* ZnSnSb2 in I-42d, Nb on Sn's site: r2SCAN+rVV10 with HSE06 band edges transition level above valence band (0/-1) 0.20 eV, transition level below conduction band (0/-1) 0.37 eV
* P2 S8 Zn3 in P-4n2, No. 118, point defect As_S, Wyck. 8i, x/a = 0.02, y/b = 0.75, z/c = 0.86: HSE06 transition level above valence band (+1/0) 0.82 eV, transition level below conduction band (+1/0) 2.64 eV, transition level above valence band (0/-1) 1.45 eV, transition level below conduction band (0/-1) 2.01 eV
* In5 S7(101) in C2/m, No. 12, S termination above S and S: r2SCAN tensile surface stress averaged over directions 0.0 N/m
* Cr6 Mg1 P4(11-20) in P-6m2, No. 187, P termination above 2 Cr: r2SCAN moment within spheres of topmost atoms (Cr) 3.20 μB